| formula | symmetry | system | method | remark | result |
|---|---|---|---|---|---|
| Mg<sub>5</sub>Zn<sub>4</sub> (100) | I4/mmm | 8.7 Å film | LDA | - | E<sub>vac</sub> − E<sub>F</sub> 3.5 eV |
| Nb2Mo2CN3 | P2/m | (110) surface, 5.1 Å film | HSE06 | - | E<sub>vac</sub> − E<sub>F</sub> 3.6 eV |
| Mg<sub>4</sub>PtSi<sub>2</sub> (11-20) | R-3m | 11.0 Å film | r2SCAN+SOC | - | E<sub>vac</sub> − E<sub>F</sub> 4.0 eV |
| Ga<sub>3</sub>Al<sub>2</sub>P<sub>4</sub>Sb | R3m | - | HSE06 | - | theoretical energy band gap 0.7 eV |
| Ti2V2C3 | C2/m | (001) surface, 4.9 Å film | PBEsol+DMFT | - | theoretical energy band gap 0.0 eV |
| MgZn<sub>2</sub>Te<sub>3</sub> | Cmc2<sub>1</sub> | neutral Zn-site vacancy (site 1 of 2), 24-atom cell, from the pure elements | SevenNet-0 (machine-learned potential) | - | defect formation enthalpy ΔH<sub>f</sub> 1.6 eV |
| Ga<sub>3</sub>Al<sub>2</sub>As<sub>3</sub>Sb<sub>2</sub> (010) | Cm | 8.3 Å film | r²SCAN | - | ionization potential 5.1 eV |
| SrZnAsF | - | (100) film, about 8 Å thick | AM05 | - | theoretical energy band gap 1.4 eV |
| Mg3Ag2Ga4Al2 | P-3m1 | (10-10) surface, 7.6 Å film | r²SCAN | - | γ<sub>surf</sub> 1.0 J m⁻² |
| Hf2MoN3 | P-6m2 | neutral N interstitial, 48-atom cell, from the pure elements | SG4 | doubtful: it includes the strain energy of another functional's geometry | defect formation enthalpy ΔH<sub>f</sub> 1.5 eV |
| Ra2MgSb2 | Ibam | - | MN15-L | - | theoretical largest energy gap near the Fermi level 0.667 eV; theoretical energy separation between the highest filled and lowest empty states 0.667 eV |
| Ge4SSe2Te | Pm | - | r2SCAN+rVV10 | - | enthalpy of formation -0.2 eV atom⁻¹ |
| Ga<sub>6</sub>Te<sub>5</sub>Se | Cm | 2D sheet, 1 layer | HSE06+D3 | - | theoretical minimum vertical band gap 2.167 eV |
| HfSb<sub>2</sub> (101) | I4/mcm | 11.3 Å film | PET-OMat-S (machine-learned potential) | - | γ<sub>surf</sub> 0.9 J m⁻² |
| Cs<sub>2</sub>MgFeH<sub>6</sub> | P-3m1 | - | HSE06 | - | theoretical energy band gap 3.6 eV |
| IrNi<sub>5</sub> (10-10) | P-62m | 11.3 Å film | r²SCAN | - | E<sub>vac</sub> − E<sub>F</sub> 4.4 eV |